[r2SCAN+rVV10] Si(100)-(2×1), with one F on each dimer atom, Cl atom (bonded to Ta; Cl-Ta 2.23 Å) of intact adsorbed TaCl5, coverage 0.85 per nm²: vertical distance above the highest heavy atom of the adsorbate-free surface = 3.0 Å